Simulation summary

Within harmonic transition-state theory on optB88-vdW//rev-vdW-DF2, the Ru(0001) surface reaction step Al(CH₃)₃(s) + RuF₅(s) → Al(CH₃)₃F(s) + RuF₄(s), with (s) denoting an adsorbed surface species (remark: the same calculation in rev-vdW-DF2 missed its lab check on barriers; a lower path, on which other bonds change too, may exist; no saddle, as the path falls straight to the products; further bonds break past the saddle) is found to have a common logarithm of the rate constant of the forward reaction in s⁻¹ per site, at 200 °C and unit coverages of 10.0, a common logarithm of the rate constant of the forward reaction in s⁻¹ per site, at 300 °C and unit coverages of 10.5 and a common logarithm of the rate constant of the forward reaction in s⁻¹ per site, at 400 °C and unit coverages of 10.8.
the reaction CH3C(O)O* → CH2C(O)O* + H* on Mo(110) was studied in harmonic transition-state theory on r2SCAN+rVV10//rev-vdW-DF2 (remark: the same calculation in rev-vdW-DF2 missed its lab check on barriers), where its 200 °C forward rate constant, log10(k/s⁻¹) equals 7.0, its 300 °C forward rate constant, log10(k/s⁻¹) equals 8.0, its 400 °C forward rate constant, log10(k/s⁻¹) equals 8.7 and its base-10 logarithm of the per-site reverse rate constant in s⁻¹ at 300 °C and unit coverages equals 4.5.